DFT results

tetragonal LaYV2O8 (lanthanum yttrium vanadium oxide) in I-4m2 / PET-OMat-S (machine-learned potential) / modulus of rigidity (Hill average) 39.73 GPa / Hill-averaged Young's modulus 106.6 GPa / ω_max(Γ) of the simulation cell 862.2 cm^-1 / excess enthalpy over a mechanical mixture of I41/amd YVO4 and I41/amd LaVO4 15.22 meV atom⁻¹ / ν (Hill average) 0.342 / longitudinal sound speed in the polycrystalline material 6.192 km s⁻¹
tetragonal HfZrO4 (HZO) in I-4m2, under biaxial strain of +1.5% in the (001) plane / vdW-DF-C09 / elastic strain energy 5.145 meV atom⁻¹ / mean in-plane stress σ_∥ (positive = tensile) 3.939 GPa
monoclinic intermetallic W7Ag in C2/m / DFT-PBEsol / bulk resistivity at room temperature 18.6 μΩ·cm
PdNiCuSi in I-4m2 / rMS-RPBEl / average volume per atom 12.0 A^3/atom
monoclinic In5P4Sb in Cm / DFT-PBEsol (remark: without LO-TO splitting) / top zone-centre optical mode 325 cm^-1
monoclinic Mg2BrI3 in Pm / HSE06+D3 (remark: without LO-TO splitting) / top zone-centre optical mode 275 cm^-1
MnZrO3 in R-3 / DFT-r2SCAN (remark: without LO-TO splitting) / top zone-centre optical mode 631 cm^-1
trigonal CaRu2O6 (calcium ruthenium oxide) in P-31m / revTPSS / theoretical band-gap energy 0.00 eV
CdIn2SnAs4 in I-42m / DFT (LDA) / average volume per atom 27.1 A^3/atom
orthorhombic WNbCN in Pmn2_1 / DFT-HSE06 / theoretical band-gap energy 0.00 eV
rhombohedral intermetallic SrCaPt3Zn in R3m, +0.75% [1-100] uniaxial strain / MACE-MPA-0 (machine-learned potential) / elastic strain energy 0.433 meV atom⁻¹ / longitudinal stress in uniaxial tension (+) or compression (−) 0.934 GPa
Ba2CdH6 in Fm-3m / PBEsol+D3(BJ) / average volume per atom 13.8 A^3/atom
CsLaS2 in P63/mmc, on the lattice of CsTbS2 / DFT-r2SCAN / theoretical band-gap energy 2.65 eV
triclinic Ag2SrSiS3Se in P1 / rev-vdW-DF2 / hole conductivity effective mass (directional harmonic mean) 0.396 m0
Sc2S in P-3m1 / LAK / average volume per atom 21.5 A^3/atom
MgSc2SnN4 in I-42m / DFT-PBEsol / average volume per atom 14.1 A^3/atom
gamma-indium monoselenide, -1.6% [11-20] uniaxial strain / mTASK (remark: doubtful: the run may have ended in a false, metastable or unconverged electronic or spin state) / theoretical minimum direct band gap 1.777 eV; vs measured: unstrained InSe (rhombohedral, R3m): smallest direct gap = 1.35 eV
rhombohedral B4AlP3As2 in R3m / DFT-PBEsol / mean density of states in a window of roughly ±0.2 eV centred on E_F 0.074 states/eV per atom / modulus of rigidity (Hill average) 89.83 GPa / Hill-averaged Young's modulus 218.3 GPa / elastic modulus C11 249.9 GPa / elastic modulus C12 43.89 GPa / elastic modulus C13 63.59 GPa
orthorhombic GeSi4C5 in Imm2 / DFT-HSE06 / ΔE_f -0.17 eV/atom
monoclinic SrH2Se2 in C2/m / r²SCAN+D3(BJ) / average volume per atom 24.4 A^3/atom
MoPt3Zn2 in P4/mmm / DFT-PBEsol / ΔE_f -0.49 eV/atom
MgCdGe2P3As in P1 / DFT-PBEsol (remark: doubtful) / static k value 14.1
rhombohedral Zn2SeTe in R-3m / DFT-PBEsol / softest optical mode frequency at q = 0 (negative if unstable) 43.81 cm^-1
tetragonal Sr2AgO4 (strontium silver oxide) in I4/mmm / DFT (LDA) (remark: without LO-TO splitting) / top zone-centre optical mode 712 cm^-1